| crystal | case | functional | remark | result |
|---|---|---|---|---|
| hydroxylated w-ZnO(0001) with a bridging OH coverage of 5.6 nm⁻² | surface O atom (bonded to H and 3 Zn; level with the surface's top heavy atom; one of 6 alike) | r2SCAN ΔSCF on r2SCAN+rVV10 geometries | the slab has an unscreened polarization field; the slab's own field lowers the top's lines by roughly 0.2 eV against the substrate's | core-level O 1s binding-energy shift (relative to the substrate's own line) 1.36 eV; initial-state part of the O 1s shift (relative to the substrate's own line) 0.35 eV |
| a-InGaZnO4 obtained at a quenching rate of 270 K ps⁻¹ | O atom (neighbours Zn at 1.91 Å (which has 4 O), Zn at 1.95 Å (3 O), Zn at 2.05 Å (4 O), In at 2.23 Å (5 O); 2.68 Å from the defect) at an O vacancy (charge 0; the missing O was bonded to 2 In, 1 Ga and 1 Zn; nearest metals Ga at 1.6 Å, In at 1.9 Å, Zn at 2.0 Å, In at 2.3 Å and In at 3.6 Å) | LAK ΔSCF on r2SCAN geometries | not checked against measurements; a learned potential made the glass | core-level O 1s binding-energy shift (relative to its element's mean in the defect-free film) 0.32 eV |